Calculated properties

| formula | space group | case | method | remark | result |
|---|---|---|---|---|---|
| wurtzite ZnO | P6<sub>3</sub>mc, no. 186 | V<sub>Zn</sub>–H<sub>i</sub> complex, charge -1, Cs symmetry, local vibrational mode: the 2nd highest of 5 found about its light atoms, a bend or wag of H across its bond to O | DFT-r2SCAN | further local modes may be missing | mode kinetic energy fraction on the defect H 0.92; fractional contribution to the kinetic energy of the mode from one oxygen atom located 0.98 Å from the defect hydrogen 0.07; angle between the c axis and the displacement of the defect H atom 20 ° |
| unfunctionalized Cu<sub>2</sub>O(111) | - | ordered monolayer of the amine C6H7N (R-NH2 → RNH2*, R = phenyl), 1-molecule cell, 3.23 molecules/nm² | r²SCAN+rVV10 on rev-vdW-DF2 geometries | not checked against measurements; a non-stoichiometric surface may be more stable; includes a rearrangement of the surface | reaction energy per molecule relative to the uncoated surface and gas-phase molecules (negative = favorable) -1.85 eV |
| amorphous ternary oxide containing indium and zinc in a mole ratio of 5 to 1 | - | interstitial H (charge 0; as H on metal; nearest metals Zn at 1.9 Å, Zn at 2.8 Å, Zn at 3.0 Å, In at 3.0 Å and In at 3.1 Å) | HSE06 on r²SCAN geometries | not checked against measurements; a learned potential made the glass; this form is never the stable one in HSE06 | rms width of the whole ESR spectrum from In, Ga and H hyperfine coupling 21.7 mT; standard deviation of the complete electron paramagnetic resonance line shape from hyperfine coupling to all indium, gallium and hydrogen nuclei but the single largest contributor 6.9 mT; spin participation ratio (as a fraction of a cell of about 170 atoms) 0.021 |
| cleavage of the SbCl<sub>2</sub>–H bond in gas-phase SbHCl<sub>2</sub> | - | - | B2GP-PLYP-D3(BJ)//ωB97X-D3(BJ) | not checked against measurements | BDE(0 K) 2.51 eV |
| Ru | P6<sub>3</sub>/mmc, no. 194 | point defect F<sub>i</sub>, HF and H<sub>2</sub> partial pressures of 1 bar each, compound formation neglected | PBEsol on rescaled r²SCAN geometries | not checked against measurements | log10 of the equilibrium concentration of dissolved F in atoms per host atom at 100 °C -90.8; log10 of the equilibrium concentration of dissolved F in atoms per host atom at 400 °C -52.5; log10 of the equilibrium concentration of dissolved F in atoms per host atom at 800 °C -34.7 |
| β-Si3N4(0001) with 6.0 OH and 6.0 NH per nm² | - | H2O adsorbed on a full inhibitor layer of (dimethylamino)trimethylsilane (bound by SiMe3(NMe2) + H* → SiC3H9* + C2H7N; 2.0 per nm²), 1.50 nm² cell, gas at 10 Pa | transition-state theory on r²SCAN+rVV10 | this method missed its lab check on layers' densities and losses; the slab has a lower form | log10 of the equilibrium fractional coverage by the intact molecule at 250 °C, ignoring reactions -7.9 |
| Ru-Al compound RuAl | Pm-3m, no. 221 | randomly located carbon interstitial defects (C_i), defect-to-lattice-site ratio 11.8:100 | DFT-PBEsol | - | shortest C–C distance 3.03 angstrom; shortest C–Al distance 1.88 angstrom; shortest C–Ru distance 1.98 angstrom; shortest Al–Al distance 2.43 angstrom; shortest Al–Ru distance 2.39 angstrom; shortest Ru–Ru distance 2.82 angstrom |
| gas-phase dissociation Hdmamp⁺ → CH2NMe2⁺ + (CH3)2COH | - | parent molecule: 1-dimethylamino-2-methyl-2-propanol | ωB97M-V//ωB97X-D3(BJ) | not checked against measurements | dissociation energy (T = 0 K) 1.30 eV |